Calculated properties

With r2SCAN+rVV10, we obtain for amorphous Si0.838C0.075N0.088:H (20 at.% H, 2.205 g/cm3) (remark: a learned potential made the glass; the alloy has partly unmixed; this method failed its lab check; its conductivities tend to be low) a Allen-Feldman thermal conductivity (100 K) of 0.366 W/(m K), a Allen-Feldman thermal conductivity (150 K) of 0.482 W/(m K), a Allen-Feldman thermal conductivity (200 K) of 0.549 W/(m K), a Allen-Feldman thermal conductivity (250 K) of 0.590 W/(m K), a Allen-Feldman thermal conductivity (400 K) of 0.644 W/(m K) and a Allen-Feldman thermal conductivity (500 K) of 0.659 W/(m K).
Calculations on amorphous aluminum barium silicon boron oxide (Ba/(Al+Ba+Si+B) = 0.25, Si/(Al+Ba+Si+B) = 0.16, B/(Al+Ba+Si+B) = 0.05) with r2SCAN+rVV10 (remark: a learned potential made the glass; this method failed its lab check; its conductivities tend to be low) yield a Allen-Feldman thermal conductivity (600 K) of 0.811 W/(m K).
Calculations on amorphous (Hf0.58Zr0.42)O2 with r2SCAN+rVV10 (remark: a learned potential made the glass; this method failed its lab check; its conductivities tend to be low) yield a Allen-Feldman thermal conductivity (100 K) of 0.434 W/(m K), a Allen-Feldman thermal conductivity (150 K) of 0.610 W/(m K), a Allen-Feldman thermal conductivity (200 K) of 0.743 W/(m K), a Allen-Feldman thermal conductivity (250 K) of 0.838 W/(m K), a Allen-Feldman thermal conductivity (400 K) of 0.990 W/(m K) and a Allen-Feldman thermal conductivity (500 K) of 1.04 W/(m K).
With r2SCAN+rVV10, we obtain for amorphous tantalum titanium silicon oxide (Ti/(Ta+Ti+Si) = 0.17, Si/(Ta+Ti+Si) = 0.1) (remark: a learned potential made the glass; this method failed its lab check; its conductivities tend to be low) a Allen-Feldman thermal conductivity (100 K) of 0.354 W/(m K), a Allen-Feldman thermal conductivity (150 K) of 0.481 W/(m K), a Allen-Feldman thermal conductivity (200 K) of 0.574 W/(m K), a Allen-Feldman thermal conductivity (250 K) of 0.643 W/(m K), a Allen-Feldman thermal conductivity (400 K) of 0.765 W/(m K) and a Allen-Feldman thermal conductivity (500 K) of 0.807 W/(m K).
Calculations on amorphous Ge–As–Se (40 at.% Ge, 17 at.% As and 43 at.% Se) with r2SCAN+rVV10 (remark: a learned potential made the glass; this method failed its lab check; its conductivities tend to be low) yield a Allen-Feldman thermal conductivity (600 K) of 0.191 W/(m K).
Calculations on amorphous lanthanum titanium oxide (Ti/(La+Ti) = 0.41) with r2SCAN+rVV10 (remark: a learned potential made the glass; this method failed its lab check; its conductivities tend to be low) yield a Allen-Feldman thermal conductivity (600 K) of 0.895 W/(m K).
Calculations on amorphous Zn67Ga25In8 oxide with r2SCAN+rVV10 (remark: a learned potential made the glass; this method failed its lab check; its conductivities tend to be low) yield a Allen-Feldman thermal conductivity (100 K) of 0.465 W/(m K), a Allen-Feldman thermal conductivity (150 K) of 0.591 W/(m K), a Allen-Feldman thermal conductivity (200 K) of 0.674 W/(m K), a Allen-Feldman thermal conductivity (250 K) of 0.729 W/(m K), a Allen-Feldman thermal conductivity (400 K) of 0.813 W/(m K) and a Allen-Feldman thermal conductivity (500 K) of 0.838 W/(m K).
Calculations on amorphous SiAlCaON (26.8 at.% Si, 12.4 at.% Al, 2.1 at.% Ca, 28.2 at.% O and 30.6 at.% N) with r2SCAN+rVV10 (remark: a learned potential made the glass; this method failed its lab check; its conductivities tend to be low) yield a Allen-Feldman thermal conductivity (600 K) of 1.52 W/(m K).
Calculations on amorphous As–Sb–Se (20 at.% As, 34 at.% Sb and 46 at.% Se) with r2SCAN+rVV10 (remark: a learned potential made the glass; this method failed its lab check; its conductivities tend to be low) yield a Allen-Feldman thermal conductivity (600 K) of 0.161 W/(m K).
Calculations on amorphous Ge–As–Te (35 at.% Ge, 17 at.% As and 48 at.% Te) with r2SCAN+rVV10 (remark: a learned potential made the glass; this method failed its lab check; its conductivities tend to be low) yield a Allen-Feldman thermal conductivity (600 K) of 0.150 W/(m K).
Calculations on amorphous La-Al-O (cation ratio La:Al = 90:10) with r2SCAN+rVV10 (remark: a learned potential made the glass; this method failed its lab check; its conductivities tend to be low) yield a Allen-Feldman thermal conductivity (100 K) of 0.431 W/(m K), a Allen-Feldman thermal conductivity (150 K) of 0.556 W/(m K), a Allen-Feldman thermal conductivity (200 K) of 0.632 W/(m K), a Allen-Feldman thermal conductivity (250 K) of 0.680 W/(m K), a Allen-Feldman thermal conductivity (400 K) of 0.747 W/(m K) and a Allen-Feldman thermal conductivity (500 K) of 0.765 W/(m K).
Calculations on amorphous AlBaSrON (34.6 at.% Al, 5.5 at.% Ba, 5.5 at.% Sr, 37.6 at.% O and 16.9 at.% N) with r2SCAN+rVV10 (remark: a learned potential made the glass; this method failed its lab check; its conductivities tend to be low) yield a Allen-Feldman thermal conductivity (600 K) of 1.06 W/(m K).